First-principles data

| compound | symmetry | theory | result |
|---|---|---|---|
| Ba₂CuF₇ | C2/c | DFT (r2SCAN) | nearest-neighbour bond length d(Cu–F) 1.76 angstrom; nearest-neighbour bond length d(Ba–F) 2.64 angstrom |
| Ca₃CuNi₂(PO₄)₄ | C2/c | r2SCAN+U | nearest-neighbour bond length d(P–O) 1.51 angstrom; nearest-neighbour bond length d(Cu–O) 1.94 angstrom; nearest-neighbour bond length d(Ni–O) 1.98 angstrom; nearest-neighbour bond length d(Ca–O) 2.28 angstrom |